First-principles data

GaB2As3 (P3m1, No. 156) was studied in PBE+D3(BJ) (remark: doubtful), where its calculated max. energy gap near EF equals 0.203 eV and its calculated HOMO-LUMO gap equals 0.203 eV.

Within PBEsol, Bi substituting for Mg in KMgScN2 (P-4m2) (1 in 8) is found to have a calculated max. energy gap near EF of 0.953 eV and a calculated HOMO-LUMO gap of 0.000 eV.

BaTiO3 (Cmm2) (under +2.4% of biaxial strain in the (110) plane) was studied in HSE06, where its calculated max. energy gap near EF equals 3.239 eV and its calculated HOMO-LUMO gap equals 3.239 eV. In experiments on BaTiO3 (P4mm), the band gap is 3.2 eV (undoped).

Within HSE06, a copper-for-zinc substitution (site 1 of 5) in Zn5CdO6 (P3m1, No. 156) (1 out of 15) is found to have a calculated max. energy gap near EF of 1.194 eV, a calculated HOMO-LUMO gap of 0.000 eV, a net spin magnetisation per cell of 1 μ_B and a maximum site-projected spin moment of 0.640 μ_B.

AsPS3 (P21/c, No. 14) was studied in B3LYP, where its calculated max. energy gap near EF equals 3.002 eV and its calculated HOMO-LUMO gap equals 3.002 eV.

Within PBEsol+D3, γ-indium monoselenide (R3m, No. 160) (with -0.5% equibiaxial strain applied parallel to (0001)) is found to have a calculated max. energy gap near EF of 0.310 eV and a calculated HOMO-LUMO gap of 0.310 eV. Measurements on unstrained InSe (γ, R3m) find a band gap of 1.25 eV (single crystal, 298 K, PL peak energy, exfoliated multilayer flake about 20 nm thick, photoluminescence).

Within HSE06, Ge substituting for B in a sheet of AlBN2 (1 in 8) is found to have a calculated max. energy gap near EF of 2.260 eV, a calculated HOMO-LUMO gap of 1.764 eV, a net spin magnetisation per cell of 1 μ_B and a maximum site-projected spin moment of 0.177 μ_B.

Within PBEsol0, a nitrogen-for-oxygen substitution (site 4 of 4) in AlInCdO4 (R3m, No. 160) (1 out of 16) (remark: doubtful) is found to have a calculated max. energy gap near EF of 0.822 eV.

Within HSE06@PBE, a neutral oxygen vacancy defect (2-fold site) in AlInO3 (R32, No. 155) (40 atoms per supercell) is found to have a calculated max. energy gap near EF of 2.235 eV and a calculated HOMO-LUMO gap of 2.235 eV.

Hg2Cd4S5Te (P1, No. 1) was studied in HSE06, where its calculated max. energy gap near EF equals 0.713 eV and its calculated HOMO-LUMO gap equals 0.713 eV.

A neutral silicon-on-germanium antisite in GeSiO4 (Cmmm, No. 65) (24 atoms per supercell) was studied in HSE06@PBE, where its calculated max. energy gap near EF equals 4.713 eV and its calculated HOMO-LUMO gap equals 4.713 eV.

Within PBE, a neutral yttrium vacancy defect in B1 yttrium mononitride (32 atoms per supercell) (remark: doubtful: the moment doesn't fit the electron count, so bands are partly filled on this k-mesh) is found to have a calculated max. energy gap near EF of 0.553 eV and a calculated HOMO-LUMO gap of 0.000 eV. In the lab, undoped YN (Fm-3m) shows a band gap of 1.5 eV.

A sheet of Sb4S3Te3 was studied in RPBE, where its calculated max. energy gap near EF equals 0.943 eV and its calculated HOMO-LUMO gap equals 0.943 eV.

Sn2S3Se (Ima2, No. 46) was studied in LAK, where its calculated max. energy gap near EF equals 1.345 eV and its calculated HOMO-LUMO gap equals 1.345 eV.

Ge3Si3N8 (R3, No. 146) was studied in mBJ, where its calculated max. energy gap near EF equals 4.236 eV and its calculated HOMO-LUMO gap equals 4.236 eV.

Within HSE06+D3(BJ), Te substituting for Cl in K4I3Cl (Pm-3m) (1 in 4) is found to have a calculated max. energy gap near EF of 2.318 eV, a calculated HOMO-LUMO gap of 1.285 eV, a net spin magnetisation per cell of 1 μ_B and a maximum site-projected spin moment of 0.463 μ_B.